InGa₃N₂Sb₂ (space group Cm, No. 8)
functional: DFT-PBEsol
lowest q = 0 optical phonon frequency ν_opt (minus sign if imaginary): 47.30 cm⁻¹

Sc3CoIn2 (space group P4/mmm)
functional: DFT-PBEsol
lowest q = 0 optical phonon frequency ν_opt (minus sign if imaginary): 74.68 cm⁻¹

TiWN (space group I4₁md, No. 109)
functional: DFT-PBEsol
lowest q = 0 optical phonon frequency ν_opt (minus sign if imaginary): 122.7 cm⁻¹

Ti₅VIr₆ (space group Immm, No. 71)
functional: PET-OMat-S (machine-learned potential)
lowest q = 0 optical phonon frequency ν_opt (minus sign if imaginary): 71.01 cm⁻¹